First-principles data

Formula	Space group	System	Method	Mean outward relaxation of the nearest neighbours around the defect [angstrom]	Largest displacement of a host atom [angstrom]
Fe2Ni7	P-31m	neutral Fe vacancy, 27-atom cell	r2SCAN	-0.032	0.181
ordered In0.5Al0.5Sb	P-4m2	neutral vacant antimony site (next to 4 Al), 32-atom cell	r2SCAN	-0.281	0.396
Y4CNO2	I4/mmm	neutral C vacancy, 32-atom cell	r2SCAN	0.077	0.111
BaAg10Zn2	P-1	neutral vacant silver site (site 5 of 6), 26-atom cell	r2SCAN	-0.013	0.159
CaMgGe	P4/nmm	neutral vacant magnesium site, 48-atom cell	r2SCAN	-0.047	0.153
NbCo6Al5	Cmmm	neutral niobium-on-aluminum antisite defect (site 3 of 3), 36-atom cell	PBEsol	0.018	0.030
La2Rh3Al	R-3m	neutral vacant lanthanum site, 24-atom cell	r2SCAN	-0.098	1.364
La3Fe2Cu2Si4	Immm	neutral Cu-on-La antisite (15-fold site), 33-atom cell	r2SCAN	-0.032	0.075
ordered Si0.5Ge0.3Sn0.2	Cm	neutral vacant silicon site (site 1 of 5), 30-atom cell	r2SCAN	-0.438	1.949
Ni3Sn7	Im-3m	neutral vacant tin site (7-fold site), 40-atom cell	r2SCAN	-0.218	0.660
Zr3Ta5C8	C2/m	neutral vacant carbon site (site 1 of 4), 48-atom cell	r2SCAN	0.112	0.151
Cd8S5SeTe2	Pmm2	neutral vacant cadmium site (site 1 of 6), 32-atom cell	r2SCAN	-0.199	0.304
Tl2PbHfS4	C2/c	neutral vacant thallium site, 32-atom cell	r2SCAN	0.019	0.158
Ca2AgIn	Fm-3m	neutral silver-on-indium antisite defect, 32-atom cell	r2SCAN	-0.034	0.051
Ag4Al3	Immm	neutral Ag vacancy (next to 7 Ag and 5 Al), 35-atom cell	r2SCAN	-0.051	0.113
ZrTiV2Si8	P1	neutral Si vacancy (next to 6 Si, 2 Ti, 2 V and 2 Zr), 36-atom cell	r2SCAN	-0.023	0.253